* WGeSi (space group Amm2), -1% uniaxial strain along [010]: r²SCAN longest Ge bond length in the first coordination shell 2.722 angstrom, average transverse strain 0.150 %